According to r2SCAN+rVV10, tetragonal MgCd2As2 [I41/acd] has an E_f of -0.35 eV atom⁻¹.